DFT results

Compound, Space group, Case, Method, Remark, Isotropic ¹¹¹Cd hyperfine coupling a [MHz], Axial ¹¹¹Cd hyperfine coupling b (A∥ = a + 2b) [MHz]
rutile SnO2, P42/mnm, "Cd on Sn's site, charge -1, spin 1/2, about C2h symmetry, nucleus: Cd with 6 O at 2.15 to 2.23 Å, part of the defect, 2.15 Å from the atom with the most spin", r2SCAN on HSE06 geometries, the isotropic part lacks core polarization, 315, -64.9